Computed values

Formula, Space group, Functional, V/N [A^3/atom]
Se₂Sr₃Te, P-3m1, DFT (LDA), 30.7